intermetallic BaPt2ZnSn (space group I-4m2, #119) by r2SCAN => average Bader charge of Ba 1.32 e, average Bader charge of Pt -1.16 e, average Bader charge of Zn 0.42 e, average Bader charge of Sn 0.59 e